First-principles data

## silicon (100) surface, 2×1 dimer reconstruction, with one hydrogen atom on each dimer atom, Ge2H6 adsorbed, simulation cell cross-section 1.18 nm²
r²SCAN+rVV10 results
d_min(Ge_molecule–H_surface): 2.88 Å